Calculated properties

r²SCAN+U run on ZnCo2MnO4 in Pm finished: magnetic moment per atom = 0.12 μB per atom
r2SCAN run on CaMnO₂ (calcium manganese oxide) in I4̄2d, No. 122 finished: magnetic moment per atom = 0.00 μB per atom
r2SCAN run on HgZnSeI2 in Cm finished: magnetic moment per atom = 0.00 μB per atom
r2SCAN run on W₄MnSi₂ (tungsten manganese silicide) in C2/c, No. 15 finished: magnetic moment per atom = 0.04 μB per atom
r2SCAN run on Na₂Nb₆O₃₆Sr₂Te₃W₃ in P3̄m1, No. 164 finished: magnetic moment per atom = 0.00 μB per atom
r²SCAN+rVV10 run on Br₂O₃ in P1̄, No. 2 finished: magnetic moment per atom = 0.00 μB per atom
r²SCAN+rVV10 run on Ga₂Nb₃S₆ (gallium niobium sulfide) in R32, No. 155 finished: magnetic moment per atom = 0.00 μB per atom
r²SCAN+rVV10 run on Fe2SBr2 in Pnma finished: magnetic moment per atom = 0.00 μB per atom
r2SCAN run on ZrTiMn2Ge2 in Amm2 finished: magnetic moment per atom = 0.90 μB per atom
r²SCAN+rVV10 run on CoGeS₄ in P2, No. 3 finished: magnetic moment per atom = 0.00 μB per atom
r2SCAN run on Cu₂GeO₅ in Pm, No. 6 (remark: the magnetic order is undecided) finished: magnetic moment per atom = 0.03 μB per atom
r²SCAN+U run on La4Cr4O11 in P2/c finished: magnetic moment per atom = 0.00 μB per atom
r²SCAN+rVV10 run on Bi₂C in P3̄, No. 147 finished: magnetic moment per atom = 0.02 μB per atom
r²SCAN+rVV10 run on Ti₂Au₅As₂ (titanium gold arsenide) in P1̄, No. 2 finished: magnetic moment per atom = 0.00 μB per atom
r2SCAN run on TaMnRu₂ intermetallic in Fm3̄m, No. 225 finished: magnetic moment per atom = 0.00 μB per atom
r2SCAN run on Sr₃FeN₃ (strontium iron nitride) in P6₃/m, No. 176 finished: magnetic moment per atom = 0.00 μB per atom
r2SCAN run on Y2O3 in R-3c finished: magnetic moment per atom = 0.00 μB per atom
r²SCAN+U+rVV10 run on MnO₅RhSe in Pna2₁, No. 33 finished: magnetic moment per atom = 0.00 μB per atom
r²SCAN+rVV10 run on Y₂ZnNiSe₅ (yttrium zinc nickel selenide) in P4̄m2, No. 115 finished: magnetic moment per atom = 0.00 μB per atom
r²SCAN+rVV10 run on Pb₂S (lead sulfide) in Pmma, No. 51 finished: magnetic moment per atom = 0.00 μB per atom
r2SCAN run on NaTi(HF2)F4 in P-1 finished: magnetic moment per atom = 0.00 μB per atom
r2SCAN run on In₂NbO₅ (indium niobium oxide) in Pbcn, No. 60 finished: magnetic moment per atom = 0.00 μB per atom
r2SCAN run on Ho4Ga2AlSi2 in C2/m (remark: 4f moments left out) finished: magnetic moment per atom = 0.00 μB per atom
r2SCAN run on C14 Laves phase Fe₂Ti finished: magnetic moment per atom = 1.14 μB per atom